First-principles data

formula; space group; system; theory; remark; result
pristine Cu(111); -; tris(dimethylamino)silane adsorbed, surface cell area 0.88 nm²; transition-state theory on optB88-vdW//r2SCAN+rVV10; not checked against measurements; "Arrhenius parameter Ea of molecular desorption at 250 °C 0.83 eV; log10 of the rate constant for non-dissociative desorption in s⁻¹ at 150 °C 9.1; log10 of the rate constant for non-dissociative desorption in s⁻¹ at 250 °C 11.0; log10 of the rate constant for non-dissociative desorption in s⁻¹ at 350 °C 12.3; log10 of the rate constant for non-dissociative desorption in s⁻¹ at 450 °C 13.2"
clean α-Al2O3(0001) surface; -; ordered monolayer of C6H6O (R-OH → RO* + H*, R = phenyl, H* on a surface anion), 2.56 molecules/nm², 1 per cell; rev-vdW-DF2; "this kind of calculation missed its lab check; such changes were mostly too negative"; work function change upon coating (vacuum level shift, no band bending) -0.42 eV
gas-phase dissociative ionization e⁻ + [Al(NMe2)3]2 → Al(NMe2)3⁺ + Al(NMe2)3 + 2 e⁻; -; -; B2GP-PLYP-D3(BJ)//ωB97X-D3(BJ); not checked against measurements; thermochemical threshold at 0 K 9.58 eV
hexagonal Pd2Ge; -; structure optimized with r2SCAN; DFT (PBEsol); -; "G/A (ballistic) across (0001) 0.521 ×10¹⁵ S/m²; G/A (ballistic) across (10-10) 0.387 ×10¹⁵ S/m²; G/A (ballistic) across (11-20) 0.389 ×10¹⁵ S/m²; G/A (ballistic) across (10-11) 0.478 ×10¹⁵ S/m²"
aqueous-phase acidic hydrolysis of the silicon–nitrogen bond by H3O⁺ in silicon nitride modeled as the Si(NH2)3-NH2 cluster; -; extra explicit waters: 3, etchant: 1 M, mechanism: associative, path: alternative to the lowest found; LC-ωPBE-D3(BJ)/SMD//B3LYP-D4; "this method missed its lab check; ωB97M-V's Si-N barriers are far below those from measured etch rates"; overall free-energy barrier ΔG‡ (25 °C, largest climb from the reactants or any earlier minimum) 44.8 kJ mol⁻¹
gaseous ScMe2; -; name: dimethylscandium; binary-encounter-Bethe (BEB) theory on Hartree-Fock orbitals with an ωB97M-V threshold; "not checked against measurements; Hartree-Fock's electronic state may differ from DFT's"; "electron-impact ionization rate constant (Maxwellian EEDF, Te = 2 eV) 1.3e-15 m³/s; electron-impact ionization rate constant (Maxwellian EEDF, Te = 3 eV) 6e-15 m³/s; electron-impact ionization rate constant (Maxwellian EEDF, Te = 5 eV) 2.5e-14 m³/s; electron-impact ionization rate constant (Maxwellian EEDF, Te = 10 eV) 9.8e-14 m³/s"
Ni3Al; Pm-3m; O_i, in equilibrium with O2 at 1 bar, compound phases excluded; r2SCAN+rVV10 on rescaled r2SCAN geometries; "not checked against measurements; run without spin, though r2SCAN would give the crystal moments"; log₁₀ solubility of O (O/host atomic ratio) at 800 °C -2.5
MgO(111) (hydroxylated, bridging OH: 13.1 nm⁻²); -; Si atom (bonded to 4 Cl, and to O of the surface) of intact adsorbed SiCl4, θ = 1.09 nm⁻²; HSE06 ΔSCF on r2SCAN+rVV10 geometries; "its lab check passed, but had no case like this; a bond of the surface opens"; Si 2p3/2 core ionization energy (relative to the vacuum level of the surface with no adsorbate, calibrated using one experimental peak) 106.38 eV
Lu-substituted wurtzite AlN (33.3% cation-site substitution); -; (0001) film under +1% biaxial strain, one quasirandom Al32Lu16N48 supercell, lowest of the unconstrained polarization-reversal paths found, 48 f.u. reversed; DFT (PBEsol); not checked against measurements; barrier height for polarization switching 47.2 meV per formula unit
CH2OH adsorbed on Al-terminated γ-TiAl(110); -; -; r2SCAN+rVV10//rev-vdW-DF2; "the same calculation in rev-vdW-DF2 missed its lab check; the slab's lower magnetic state isn't used"; formation energy E_f with respect to gaseous CH4, H2O and H2 1.17 eV
amorphous SiO2 surface with an OH density of 4.1 nm⁻²; -; GeH4 adsorbed, surface cell area 1.45 nm²; r2SCAN+rVV10; "not checked against measurements; one patch of a glass that a learned potential made; the reference surface relaxed to a lower form; the slab has a lower form"; molecular ΔE_ads (negative for binding) -0.32 eV
low-density a-InGaZnO4 (ρ = 5.53 g/cm³); -; "O atom (bonded to 3 In and 1 Zn; 2.75 Å from the defect) at an O vacancy holding one H (charge -1; as H on metal; the missing O was bonded to 2 In and 1 Zn; nearest metals In at 2.0 Å, In at 2.1 Å, Zn at 2.7 Å, Zn at 3.5 Å and In at 3.6 Å)"; r2SCAN meta-GGA; "such values missed their lab check; a learned potential made the glass; it may ionize in a larger cell; metals trap two of the electrons, and in HSE06 such forms are almost never as stable as charge +1"; "nuclear quadrupole coupling constant C_Q of ¹⁷O -2.37 MHz; ηQ 0.62"
a-InGaZnO (In:Ga:Zn = 1:1:2); -; "Ga atom (bonded to 4 O; 2.88 Å from the defect) at interstitial H (charge -1; as H on metal; nearest metals Zn at 1.7 Å, In at 1.9 Å, Ga at 2.9 Å, Zn at 3.4 Å and Zn at 3.5 Å)"; HSE06 on r2SCAN geometries; "such values missed their lab check; a learned potential made the glass; usually not the lowest form at this charge"; ⁷¹Ga quadrupolar coupling constant C_Q -22.6 MHz
Li-site Fe at the (11-20) 180° domain boundary in R3c LiNbO3; -; Y-type domain wall, defect charge +2, position (0.25, 0.25, 0.25) referred to the paraelectric parent's rhombohedral cell, one defect per 82 Å² in the wall plane; r2SCAN on r2SCAN+rVV10 geometries; "not checked against measurements; uncorrected for its images' field, which can attract the wall"; "defect binding energy at the domain wall, where positive values favor binding 0.039 eV; absolute difference in defect energy between the two domains 0.000 eV"
reaction Ru(acac)2(CO)2(g) + AlCl3(g) + 5/2 H2(g) → RuAl(s) + 2 CH3CCC(CH3)O(g) + 2 CO(g) + 3 HCl(g) + 2 H2O(g); -; acac: acetylacetonate; RPBE//rev-vdW-DF2; this method missed its lab check, putting depositions too far uphill; "electronic reaction energy ΔEr 6.37 eV; ΔG at 200 °C with each gas at 1 bar 2.33 eV; ΔG at 300 °C with each gas at 1 bar 1.52 eV; ΔG at 400 °C with each gas at 1 bar 0.72 eV"
reaction Sc(N(CH3)2)2* → Sc(CH3NCH2)(N(CH3)2)* + H* on Al/Sc-terminated Al3Sc(111); -; -; harmonic transition-state theory on RPBE//rev-vdW-DF2; -; "log10(kf/s⁻¹) at 200 °C 4.5; log10(kf/s⁻¹) at 300 °C 6.0; log10(kf/s⁻¹) at 400 °C 7.1; log10 of the reverse rate constant in s⁻¹ at 300 °C, per site at unit coverages 6.5"
180° ferroelectric domain wall parallel to (010) in the polar orthorhombic (Pca2_1) phase of Hf0.625Zr0.375O2; -; tetragonal order parameter not reversed, polar layers in phase, one randomly generated arrangement with 216 sites; HSE06 on r2SCAN+rVV10 geometries; not checked against measurements; "DW energy 325 mJ/m²; mean barrier for the wall to move one step, held flat (with oxygen staying in its cation tetrahedron) 50 mJ/m²"
reaction MoCp(CO)3* → Mo(CO)3* + (Cp)* on Mo(110); -; -; r2SCAN+rVV10//rev-vdW-DF2; this method puts whole depositions too far uphill; reaction energy with each species adsorbed separately 0.30 eV
4H-SiC; P6_3mc; V_Si–C_Si, 4H host, one h and one k site of the Si sublattice, -1 charge state, spin-3/2, near-Cs symmetry; r2SCAN on HSE06 geometries; "such values missed their lab check; not corrected for spin contamination; values under 150 MHz may be the supercell's; D's sign means little"; "spin-spin dipolar zero-field splitting parameter D 418 MHz; unsigned ZFS E value (electron spin dipolar term only) 136 MHz"
CaPtSi; P21/c; r2SCAN structure, axes b < a < c; PBEsol + Boltzmann transport with a constant mean free path; "the same calculation in r2SCAN missed its lab check; a component's sign depends on the scattering that is assumed"; directionally averaged low-field Hall coefficient R0 at T = 295 K 2.31 ×10⁻¹⁰ m³/C
single Sn atom on freestanding pristine monolayer MoSe2 in the 1H phase; -; -; HSE06+rVV10 on r2SCAN+rVV10 geometries; "not checked against measurements; assumes that the spin changes freely"; energy barrier for passing through the monolayer from the landing site 3.70 eV
monoclinic (P21/c) ZrO2 with Gd on 6.25% of the cation sites, Sc on 6.25% of the cation sites and compensating vacancies on 3.12% of the O sites; -; stress-free, one quasi-random Zr28Gd2Sc2O62 cell; r2SCAN+rVV10; -; "ECN of Gd 6.7; average bond length of Gd 2.307 Å; ECN of Zr 6.6; average bond length of Zr 2.137 Å; ECN of Sc 5.8; average bond length of Sc 2.110 Å"
gas-phase dissociation NbO(OMe)3⁻ → Nb(OMe)3 + O⁻; -; -; ωB97M-V//ωB97X-D3(BJ); not checked against measurements; energy change on dissociation at 0 K 6.11 eV
interstitial H near the interface of HfO2/SiO2 on Si0.75Ge0.25(001) strained to Si; -; 0.4 Å into the Si0.75Ge0.25 from interface 4, the lower (001) face of Si0.75Ge0.25 against SiO2, bonded to 2 Si at charge +1, bonded to 1 Si at charge -1; HSE06 hybrid DFT; "one site in one model; a metastable level; this method missed its lab check; includes rebonding"; "vertical transition level relative to the valence band maximum of Si0.75Ge0.25, q = 0 → +1 0.09 eV; Franck-Condon relaxation energy in charge state +1 after the vertical transition from 0 0.64 eV; configuration-coordinate difference ΔQ between the +1 and 0 charge states 5.8 amu^½ Å"